First-principles data

## FeIn2SnO6 (P1)
r2SCAN+U results
electron effective mass: 0.24 electron masses